Computed values

At the AM05 level, neutral boron at an interstitial site (B_{i}) in monoclinic C2 N2 Ti3 V1 (space group Cm, #8) (32-atom cell, μ_i = μ_i(pure element)) (remark: doubtful: it includes the strain energy of another functional's geometry) shows a defect formation energy of 1.5 eV.
According to vdW-DF-cx, a neutral vacancy on the germanium sublattice (V_{Ge}) in rhombohedral Ge1 Ni3 Pt1 Si3 (space group R3, #146) (32-atom cell, μ_i = μ_i(pure element)) (remark: doubtful: it includes the strain energy of another functional's geometry) has a defect formation energy of -0.9 eV.
According to PET-MAD-S 1.6 (machine-learned potential), Ta4Os3Ru (space group C2) has a bulk modulus of 204 GPa.
According to r2SCAN, orthorhombic Hf2 In3 Zr1 (space group Cmmm, #65) has an energy of formation of -0.3 eV per atom.
According to LDA, a neutral native fluorine interstitial (F_{i}) in trigonal Ag1 Cs1 F6 Zr1 (space group P312, #149) (27-atom cell, μ_i = μ_i(pure element)) (remark: doubtful: it includes the strain energy of another functional's geometry) has a defect formation energy of -1.4 eV.
According to SG4, an indium-for-mercury substitution (In_{Hg}) in a sheet of Br1 F6 Hg1 P1 (25% In-doped) (remark: doubtful) has a work function of 7.4 eV.
At the r2SCAN+SOC level, rhombohedral Mo2 Ta1 W2 (space group R-3m, #166) shows a density of states within about 0.2 eV of the Fermi level of 0.397 states/eV per atom.
According to vdW-DF3-opt2, a neutral native carbon interstitial (C_{i}) in tetragonal C1 Si11 (space group P-4m2, #115) (in the silicon-rich limit, using a cell of 48 atoms) (remark: doubtful: it includes the strain energy of another functional's geometry) has a defect formation energy of 1.7 eV.
At the PET-MAD-S 1.6+D3(BJ) (machine-learned potential) level, monoclinic Cd2 F8 Si1 (space group C2/m, #12) shows a shear modulus (Hill average) of 18.64 GPa, a Young's modulus (Hill average) of 51.43 GPa, a highest zone-centre vibration of the computed cell of 757.2 cm⁻¹, a Poisson's ratio (Hill average) of 0.380, a longitudinal speed of sound in a polycrystal of 4.410 km/s and a transverse speed of sound in a polycrystal of 1.942 km/s.
At the optB88-vdW level, Ta substituting for In in Bi2Te3-type In2Te3 (space group R-3m) (7.14% Ta) shows a density of states within about 0.4 eV of the Fermi level of 0.356 states/eV per atom.
At the r2SCAN level, the (001) surface of WPtAu (space group P4/nmm) (12.3 Å film) shows a mean distance to the nearest neighbour of 2.733 Å, a distance between the film's outermost nuclei of 10.17 Å and a shortest distance between two atoms of 2.703 Å.
At the HSE06 level, Ag2In2Te3Se (space group Pc) shows a theoretical band gap of 1.1 eV.